{"formula": "hexagonal Nb4GaC2As", "sg": "P-6m2", "case": "at 3 GPa", "xc": "r2SCAN meta-GGA", "lattice constant a [Å]": 3.238, "lattice constant c [Å]": 12.53, "density [g/cm³]": 7.886, "mean distance to the nearest neighbour [Å]": 2.326, "mean distance from the As site to its 6 nearest neighbours [Å]": 2.639}
{"formula": "LuPt2Al2", "sg": "P4/nmm", "xc": "DFT (PBEsol)", "volume [Å³ per atom]": 17.6}